Simulation summary

tetragonal HfZrSr₂O₆ in I4/m by DFT (PBEsol) → electron effective mass 0.65 electron masses
tetragonal Zn₅Cu₄Ni in P4/mmm, (001) in-plane biaxial strain of -0.8% by DFT (PBE) → strain normal to the (001) plane 1.521 %